When interstitial H in 2H-MoS2 in P63/mmc (2H polytype, at the measured lattice, charge 0, Cs symmetry) is calculated with DFT (PBEsol), the bond length H-S (at the defect) is 1.445 Å.